Simulation summary

## clean Mo(110) vs. amorphous SiO2 with 4.1 OH/nm², initial uptake of Mo(C6H6)2 after the inhibitor bis(dimethylamino)dimethylsilane (100 Pa; a full layer wherever it stays), precursor supplied at 10 Pa
transition-state theory on rev-vdW-DF2//r2SCAN+rVV10 (no better than guessing on published processes) results
remark: this method missed its lab check on sticking probabilities; first steps on ideal surfaces, not a film's selectivity; one patch of a glass that a learned potential made; the slab has a lower form; this approach missed its lab check on selectivity; uptake on Mo(110) may be too high; uptake on SiO2 is rough
log10 of the relative uptake rate on Mo(110) versus SiO2 at 150 °C: 5.2
log10 of the relative uptake rate on Mo(110) versus SiO2 at 250 °C: 3.4